DFT results

BiIn₂Te₄ in P4/nnc was studied in r2SCAN+rVV10 shifted to the HSE06 gap, where its n(E ⊥ c) at 589 nm equals 4.29 and its refractive index nc at 589 nm equals 3.88.
Within r2SCAN+U shifted to the HSE06 gap, Sr₂Pb₂CuFeO₆ in Pnc2 is found to have a refractive index na at 589 nm of 2.66, a refractive index nb at 589 nm of 2.50 and a refractive index nc at 589 nm of 2.53.
Within r2SCAN shifted to the HSE06 gap, Rb₂HgF₄ in I4/mmm is found to have a n(E ⊥ c) at 589 nm of 1.55 and a refractive index nc at 589 nm of 1.54.
Within r2SCAN+U shifted to the HSE06 gap, Mn₂O₃Br in Pnma is found to have a refractive index na at 589 nm of 2.90, a refractive index nb at 589 nm of 2.69 and a refractive index nc at 589 nm of 2.94.
Within r2SCAN+U shifted to the HSE06 gap, Co₂(SeO₃)F₂ in Pnma is found to have a refractive index na at 589 nm of 1.84, a refractive index nb at 589 nm of 1.89 and a refractive index nc at 589 nm of 1.77.
Within r2SCAN+rVV10 shifted to the HSE06 gap, FeC₆O₂N₆H₈ in C2/m is found to have a refractive index at 589 nm in a direction 5° from the a axis of 1.47, a 589 nm index of refraction with vibration direction nearly normal to (001) of 1.60 and a refractive index nb at 589 nm of 1.90.
Within r2SCAN+U shifted to the HSE06 gap, FeNbMoO₆ in P4₂nm is found to have a n(E ⊥ c) at 589 nm of 2.91 and a refractive index nc at 589 nm of 2.76.
CaLa₂F₈ in C2/m was studied in r2SCAN shifted to the HSE06 gap, where its refractive index at 589 nm in a direction 42° from the a axis equals 1.55, its refractive index nb at 589 nm equals 1.57 and its n(589 nm) at 20° from c equals 1.57.
Within r2SCAN+U shifted to the HSE06 gap, LiFe3O4 in P-1 is found to have a n(589 nm) at 43° from c of 1.97, a refractive index at 589 nm in a direction 43° from the a axis of 2.44 and a real part of the refractive index at 589 nm with the electric field 46° off the b axis of 3.06.
CaMg₅Cl₁₂ in C2/m was studied in r2SCAN+rVV10 shifted to the HSE06 gap, where its refractive index at 589 nm normal to the ab plane equals 1.71, its refractive index nb at 589 nm equals 1.74 and its refractive index na at 589 nm equals 1.74.
Within r2SCAN+U shifted to the HSE06 gap, K₂CrCl₅·H₂O in Pnma is found to have a refractive index na at 589 nm of 1.70, a refractive index nb at 589 nm of 1.75 and a refractive index nc at 589 nm of 1.73.
Rb₃MoO₃F₃ in R3 was studied in r2SCAN shifted to the HSE06 gap, where its n(E ⊥ c) at 589 nm equals 1.73 and its refractive index nc at 589 nm equals 1.58. Measurements on Rb3MoO3F3 (phase not stated) find a refractive index of 1.583 (at 589 nm).